Simulation summary

With r²SCAN, we obtain for KTa(AsO₄)₂ (C2/m, no. 12) a K 3p PDOS per atom integrated over occupied states of 6.0, a mean energy of the filled potassium 3p states measured from the valence band edge of -10.62 eV, a Ta 5d PDOS per atom integrated over occupied states of 2.3, a mean energy of the filled tantalum 5d states measured from the valence band edge of -4.33 eV, an As 4s PDOS per atom integrated over occupied states of 0.5 and a mean energy of the filled arsenic 4s states measured from the valence band edge of -8.56 eV.
With r²SCAN, we obtain for Ho₂O₂(CN₂) (P3̄m1, no. 164) a N 2p PDOS per atom integrated over occupied states of 3.9 and a mean energy of the filled nitrogen 2p states measured from the valence band edge of -2.96 eV.
With r2SCAN+rVV10, we obtain for Ac₂MgNpS₆ (P2₁/c, no. 14) an Ac 6d PDOS per atom integrated over occupied states of 1.7, an Ac 5f PDOS per atom integrated over occupied states of 0.5, a mean energy of the filled actinium 5f states measured from the valence band edge of -3.23 eV, a Np 6d PDOS per atom integrated over occupied states of 2.4, a Np 5f PDOS per atom integrated over occupied states of 3.9 and a mean energy of the filled neptunium 5f states measured from the valence band edge of -0.61 eV.
With r2SCAN+U+rVV10, we obtain for Mn₅O₉F (P1, no. 1) a Mn 3d PDOS per atom integrated over occupied states of 4.8, a mean energy of the filled manganese 3d states measured from the valence band edge of -4.65 eV, an O 2p PDOS per atom integrated over occupied states of 4.9, a mean energy of the filled oxygen 2p states measured from the valence band edge of -3.80 eV, a F 2p PDOS per atom integrated over occupied states of 5.6 and a mean energy of the filled fluorine 2p states measured from the valence band edge of -5.78 eV.
With r²SCAN, we obtain for ScZrMnSi₂ (C2/m, no. 12) a Sc 3d PDOS per atom integrated over occupied states of 1.9, a centroid of the occupied Sc 3d PDOS (E_F = 0) of -2.18 eV, a Zr 4d PDOS per atom integrated over occupied states of 3.2, a centroid of the occupied Zr 4d PDOS (E_F = 0) of -1.95 eV, a Mn 3d PDOS per atom integrated over occupied states of 5.8 and a centroid of the occupied Mn 3d PDOS (E_F = 0) of -2.79 eV.
Calculations on GaAlBi (P1̄, no. 2) with r²SCAN yield a Ga 4s PDOS per atom integrated over occupied states of 1.2, a centroid of the occupied Ga 4s PDOS (E_F = 0) of -6.02 eV, a Ga 4p PDOS per atom integrated over occupied states of 2.0, a centroid of the occupied Ga 4p PDOS (E_F = 0) of -3.85 eV, an Al 3p PDOS per atom integrated over occupied states of 1.9 and a Bi 6s PDOS per atom integrated over occupied states of 1.8.
With r²SCAN, we obtain for SrRuF₆ (R3̄m, no. 166) a Ru 4d PDOS per atom integrated over occupied states of 5.6, a mean energy of the filled ruthenium 4d states measured from the valence band edge of -4.11 eV, a F 2p PDOS per atom integrated over occupied states of 5.6 and a mean energy of the filled fluorine 2p states measured from the valence band edge of -4.87 eV.
Calculations on BaNi₃Ge₂ (C2/m, no. 12) with r²SCAN yield a Ba 5p PDOS per atom integrated over occupied states of 5.9, a centroid of the occupied Ba 5p PDOS (E_F = 0) of -13.74 eV, a Ni 3d PDOS per atom integrated over occupied states of 8.9, a centroid of the occupied Ni 3d PDOS (E_F = 0) of -1.96 eV, a Ge 4s PDOS per atom integrated over occupied states of 1.6 and a centroid of the occupied Ge 4s PDOS (E_F = 0) of -8.91 eV.